- bare Mo(110) versus amorphous SiO2 with 4.1 OH per nm², initial uptake of Mo(CO)6 after the inhibitor aniline (100 Pa; a layer with a one-molecule gap in each cell wherever it stays), precursor at 10 Pa: transition-state theory on r²SCAN+rVV10 (no better than guessing on published processes) (remark: this method missed its lab check on sticking probabilities; first steps on ideal surfaces, not a film's selectivity; one patch of a glass that a learned potential made; the slab has a lower form; this approach missed its lab check on selectivity; uptake on Mo(110) may be too high) log10 of the uptake rate on Mo(110) over that on SiO2 (150 °C) 9.9, log10 of the uptake rate on Mo(110) over that on SiO2 (250 °C) 8.8, log10 of the uptake rate on Mo(110) over that on SiO2 (350 °C) 8.1
- COH on Si-terminated CoSi2(111): optB88-vdW//rev-vdW-DF2 (remark: the same calculation in rev-vdW-DF2 missed its lab check) formation energy (against CH4(g), H2O(g) and H2(g)) 2.24 eV
- surface reaction TiF(ads) → Ti(ads) + F(ads) on Al-terminated Al3Ti(110): harmonic transition-state theory on r²SCAN+rVV10//rev-vdW-DF2 (remark: the same calculation in rev-vdW-DF2 missed its lab check on barriers) log10 of the forward rate constant in s⁻¹ (200 °C) 0.0, log10 of the forward rate constant in s⁻¹ (300 °C) 2.1, log10 of the forward rate constant in s⁻¹ (400 °C) 3.6, log10 of the backward rate constant in s⁻¹ (300 °C, per site at unit coverages) 10.7
- F-terminated amorphous SiO2 (4.1 F nm⁻²), Mo(CO)6 adsorbed, surface cell area 1.45 nm²: r²SCAN+rVV10 (remark: not checked against measurements; one patch of a glass that a learned potential made; the slab has a lower form) molecular adsorption energy (negative if bound) -0.66 eV
- TaC (space group Fm-3m), Co migration by the interstitial mechanism: optB86b-vdW on r²SCAN geometries (remark: not checked against measurements) migration barrier (in all three dimensions) 2.42 eV, solution energy at the highest saddle (against bulk Co) 6.94 eV
- AsH2 + O⁻ channel of DEA to gaseous As(O)H2: CCSD(T)//ωB97X-D3(BJ) (remark: not checked against measurements) thermochemical threshold energy at 0 K 1.89 eV
- amorphous InGaZnO4, In atom (neighbours O at 2.02, 2.10, 2.16, 2.17 and 2.22 Å; nearest metal Ga at 2.92 Å; 2.42 Å from the defect) at an O vacancy (charge +2; the missing O was bonded to 3 In and 1 Ga; nearest metals Ga at 2.1 Å, In at 2.3 Å, In at 2.4 Å, In at 2.5 Å and Zn at 3.1 Å): LAK ΔSCF on r²SCAN geometries (remark: not checked against measurements; a learned potential made the glass; includes a lasting rearrangement of the glass; without the cell's charged background, about 0.2 eV higher per unit of positive charge) core-level In 3d binding-energy shift (relative to its element's mean in the defect-free film) 0.40 eV
- pristine rhodium (111) substrate, P atom (in HP; bonded to H, and to 3 Rh of the surface) of reacted PH3 (split into HP (on Rh) and 2 × H (on Rh)), surface coverage 1.01 nm⁻²: PBEsol ΔSCF on r²SCAN+rVV10 geometries (remark: its lab check passed, but had no case like this; other products may be lower) core-level P 2p3/2 binding energy (from the Fermi level, calibrated to one measured line) 129.41 eV
- diamond-cubic Ge (space group Fd-3m), Pt on Ge's site, neutral: HSE06 (remark: rough, as its electronic state depends on the k-points; rough, as an atom is too loosely held to be harmonic; the force constants are rough) stretching force constant between Pt and Ge (the 4 nearest Ge) 8.0 eV/Å²
- orthorhombic Al2Ti (space group No. 65), Cl_i, a < b setting: RPBE (remark: not checked against measurements; a host atom left its site as it relaxed) formation energy relative to that of Cl's most stable site (extreme Al-rich limit, where a native defect costs no energy) 2.41 eV, formation energy relative to that of Cl's most stable site (extreme Ti-rich limit, where a native defect costs no energy) 1.53 eV, formation energy relative to that of Cl's most stable site (chemical potentials midway between their two extremes) 1.71 eV
- Si(111), with one H on each top Si atom, band of the rock of CH3 bonded to Si (mixed with the antisymmetric Si-C stretch of CH3 bonded to Si; the 2nd highest in wavenumber of 3 such; 2 modes per cell) at the reacting site after the step Si-H* + SiMe3(NMe2) → Si-SiMe3* + HNMe2, 1.2 nm² cell: PBEsol (remark: not checked against measurements; the product may have lower forms) infrared intensity (per cell, field normal to the surface) 0.0 km/mol
- bare Ru(0001), Mo atom (bonded to 5 C, and to 4 Ru of the surface) of intact adsorbed Mo(C6H6)2, coverage 0.99 per nm²: r²SCAN+rVV10 (remark: partly dissociated, with a bond stretched by over 18%; at best metastable, as a reacted form is lower) shortest bond length Mo-C 2.26 Å, longest bond length Mo-C 2.49 Å, shortest bond length Mo-Ru (to the surface) 2.42 Å, longest bond length Mo-Ru (to the surface) 3.05 Å, height above the adsorbate-free surface's top heavy atom 2.0 Å